Simulation summary

Formula, Symmetry, Theory, E_form [eV atom⁻¹], expt.
InS, P-6m2, r2SCAN+D3(BJ), -0.76, InS (Pnnm): formation enthalpy -140.6 kJ/mol (298 K)